{"formula": "ScHSe", "sg": "P-6m2", "xc": "diffusion Monte Carlo on cohesion (with LDA's fixed nodes, against r2SCAN+rVV10)", "correction by diffusion Monte Carlo to the cohesive energy [eV per atom]": -0.21}